V₂CrMoPt₈ (Fmmm) by MACE-MPA-0 (machine-learned potential) (remark: not the ground state) -> bulk elastic modulus 256 GPa
BaSrCa₂O₄ (P4/mmm) by rigid-ion Morse (force field) -> bulk elastic modulus 80 GPa